{"formula": "orthorhombic SrCaAl4O8", "sg": "Imm2, no. 44", "case": "neutral vacancy on the O sublattice (V_O) (site 2 of 3), calculated in a cell of 42 atoms", "xc": "LDA", "calculated largest gap near EF [eV]": 2.769, "calculated HOMO-LUMO energy gap ΔEHL [eV]": 2.769}
{"formula": "HfTi2VO8", "sg": "Cm", "case": "neutral Ti vacancy (6-fold site), 36-atom cell", "xc": "PBEsol", "remark": "doubtful", "calculated largest gap near EF [eV]": 1.859}
{"formula": "orthorhombic Ga6AlP7", "sg": "Imm2, no. 44", "case": "P-site Si (Si_P) (site 4 of 4), sublattice concentration 1/14", "xc": "r2SCAN+D4+SOC", "calculated largest gap near EF [eV]": 1.331, "calculated HOMO-LUMO energy gap ΔEHL [eV]": 0.000}
{"formula": "BaCa2ZnSe4", "sg": "Cmcm", "case": "Lu substituting for Ba, 25% Lu", "xc": "CAM-B3LYP", "calculated largest gap near EF [eV]": 2.624, "calculated HOMO-LUMO energy gap ΔEHL [eV]": 0.000}
{"formula": "trigonal Ga3Al3As2Sb4", "sg": "P3m1, no. 156", "xc": "HISS", "calculated largest gap near EF [eV]": 0.443, "calculated HOMO-LUMO energy gap ΔEHL [eV]": 0.443}
{"formula": "Ag2Te3Mo3O16", "sg": "C2", "case": "neutral Ag interstitial, 24-atom cell", "measured": "undoped Ag2Te3Mo3O16 (C2): band gap = 2.85 eV", "xc": "AK13", "calculated largest gap near EF [eV]": 1.804, "calculated HOMO-LUMO energy gap ΔEHL [eV]": 0.000}
{"formula": "monoclinic Hg3ZrSe2Cl6", "sg": "P2_1/c, no. 14", "case": "neutral vacancy on the Hg sublattice (V_Hg) (site 1 of 2), calculated in a cell of 24 atoms", "xc": "r2SCAN+D3(BJ)", "calculated largest gap near EF [eV]": 1.740, "calculated HOMO-LUMO energy gap ΔEHL [eV]": 1.033}
{"formula": "orthorhombic SrYCuS3", "sg": "Cmcm, no. 63", "case": "neutral vacancy on the Y sublattice (V_Y), calculated in a cell of 36 atoms", "xc": "HSE06", "calculated largest gap near EF [eV]": 2.153, "calculated HOMO-LUMO energy gap ΔEHL [eV]": 0.000}
{"formula": "InGa6As7", "sg": "R3", "case": "C substituting for As (site 2 of 3), 1 in 14", "xc": "TPSS", "calculated largest gap near EF [eV]": 0.530, "calculated HOMO-LUMO energy gap ΔEHL [eV]": 0.000}
{"formula": "Ag2InGaO4", "sg": "P-3m1", "xc": "mBJ", "calculated largest gap near EF [eV]": 1.450, "calculated HOMO-LUMO energy gap ΔEHL [eV]": 1.450}
{"formula": "Ga7P2As5", "sg": "Cm", "xc": "M08-HX", "calculated largest gap near EF [eV]": 3.861, "calculated HOMO-LUMO energy gap ΔEHL [eV]": 3.861}
{"formula": "In3Ga5P8", "sg": "Fmm2", "xc": "HSE06", "calculated largest gap near EF [eV]": 2.083, "calculated HOMO-LUMO energy gap ΔEHL [eV]": 2.083}
{"formula": "In2Al3P5", "sg": "I-4m2", "case": "neutral P vacancy (next to 2 Al and 2 In), 30-atom cell", "xc": "AM05", "calculated largest gap near EF [eV]": 0.857, "calculated HOMO-LUMO energy gap ΔEHL [eV]": 0.000}
{"formula": "monoclinic Ti5Pt4NiGe5", "sg": "Cm, no. 8", "xc": "AM05", "calculated largest gap near EF [eV]": 0.817, "calculated HOMO-LUMO energy gap ΔEHL [eV]": 0.817}
{"formula": "Mg26SnTe27", "sg": "F-43m", "xc": "HSE06", "calculated largest gap near EF [eV]": 1.832, "calculated HOMO-LUMO energy gap ΔEHL [eV]": 1.832}
{"formula": "monoclinic CaV2O5", "sg": "P2_1/m, no. 11", "case": "vanadium-site Pb (Pb_V), sublattice concentration 1/8", "xc": "r2SCAN50", "calculated largest gap near EF [eV]": 3.795, "calculated HOMO-LUMO energy gap ΔEHL [eV]": 3.795, "net μ_spin per cell [μB]": 3, "highest spin moment of any atom [μB]": 1.043}